Calculations on a Si dangling bond (backed by three N) with added Br near the interface of SiO2 on Si3N4 (2.0 Å into the amorphous Si3N4 from interface 1) with HISS (remark: one site in one model; shallow levels aren't counted; a lower structure may be missing) yield a q for E_VBM ≤ EF ≤ E_CBM in a-Si₃N₄ of 0.00 e.